| formula | symmetry | functional | remark | result |
|---|---|---|---|---|
| scandium hafnium oxide Sc$_2$HfO$_5$ | Cmc2$_1$ | r²SCAN | - | ρ 5.41 g/cm^3; E$_{compound}$ − E$_{competing}$ phases 18 meV atom⁻¹; cohesive energy 7.40 eV per atom |
| Li3Pr4InMo8O32 | C2 | r2SCANh | 4f levels left out | calculated band gap in the presence of spin-orbit coupling 1.54 eV |